Q: What does PBEsol ΔSCF on r²SCAN+rVV10 geometries give for a surface W atom (bonded to 10 W, and to O and Ru of the adsorbate; 0.1 Å above the adsorbate-free surface's top heavy atom; one of 2 alike) beside reacted RuO4 (split into Ru (on W) and 4 × O (on W)) on W(110) (clean surface) (θ = 0.88 nm⁻²) (remark: its lab check passed, but had no case like this; other products may be lower)?
A: The W 4f7/2 XPS peak position on a Fermi-referenced binding-energy scale calibrated with one measured line is 31.46 eV and the W 4f7/2 core-level shift with respect to the substrate line is 0.07 eV.